Computed values

crystal; symmetry; theory; CIELAB lightness; CIE a*; CIELAB yellow-blue coordinate b*; C* value in CIELAB color space
C15 HfFe2; Fd-3m, No. 227; DFT-r2SCAN; 82; -3; 3; 5
Cu2 S5 Sb2; C2/m, No. 12; r2SCAN+rVV10; 63; 0.00; -6; 6
Sr3In8Ga3; Immm; DFT-r2SCAN; 85; -2; -2; 3
Pd3 Ti1; P63/mmc, No. 194; DFT-r2SCAN; 83; 2; -1; 2
Co1 V6 W1; Pm-3, No. 200; DFT-r2SCAN; 84; 0.00; 1; 1
Ni1 S5 Ta1; Cmcm, No. 63; r2SCAN+rVV10; 74; -5; 9; 10
BaAcPd2P2; P-3m1; DFT-r2SCAN; 70; -3; 20; 20
RbLuCuSe3; Cmcm; r2SCAN+rVV10; 42; 2; -5; 5
Cu5P; C2/m; DFT-r2SCAN; 85; -1; 6; 6
Ag1 Ba1 Sn2 Zn1; I-4m2, No. 119; DFT-r2SCAN; 78; -3; -3; 4
EuPdH3; Pm-3m; DFT-r2SCAN; 57; 11; 3; 11
Ca2 In1 Pd1; R3m, No. 160; r2SCAN+rVV10; 73; 5; 8; 10